rhombohedral Ca3Sb2I6 (R-3m, rhombohedral) / r2SCAN / minimum energy separation to the next conduction band for states near the CBM 1.17 eV / minimum VB1–VB2 splitting over states near the VBM 0.84 eV / r2SCAN hole effective mass averaged in the layer plane 1.75 m₀
FeGeSe2 (Pmn21) / r2SCAN / minimum energy separation to the next conduction band for states near the CBM 0.00 eV / minimum VB1–VB2 splitting over states near the VBM 0.57 eV
rhombohedral Mg2P2Se6 (R-3, rhombohedral) / r2SCAN+rVV10 / minimum energy separation to the next conduction band for states near the CBM 0.13 eV / minimum VB1–VB2 splitting over states near the VBM 0.29 eV / magnitude of the exchange splitting of the conduction band edge 0.00 eV / abs(Ev↑ − Ev↓) 0.00 eV / mean valence-band hole mass parallel to the layers 0.65 m₀
SnI2·2H2O (I-4m2) / r2SCAN / minimum energy separation to the next conduction band for states near the CBM 0.00 eV / minimum VB1–VB2 splitting over states near the VBM 1.69 eV / r2SCAN hole effective mass averaged in the layer plane 0.09 m₀
monoclinic Li11BiO7 (C2/c, monoclinic) / r2SCAN / minimum energy separation to the next conduction band for states near the CBM 0.13 eV / minimum VB1–VB2 splitting over states near the VBM 0.00 eV / magnitude of the exchange splitting of the conduction band edge 0.00 eV / abs(Ev↑ − Ev↓) 0.00 eV
Tl2BaBr4 (Pmmn) / r2SCAN+rVV10 / minimum energy separation to the next conduction band for states near the CBM 0.31 eV / minimum VB1–VB2 splitting over states near the VBM 0.00 eV / mean valence-band hole mass parallel to the layers 0.59 m₀
CsPb2Ta3O10 (Amm2) / r2SCAN / minimum energy separation to the next conduction band for states near the CBM 0.00 eV / minimum VB1–VB2 splitting over states near the VBM 0.17 eV
K2Ce(BO3)2 (R-3m) / r2SCAN / minimum energy separation to the next conduction band for states near the CBM 0.17 eV / minimum VB1–VB2 splitting over states near the VBM 0.34 eV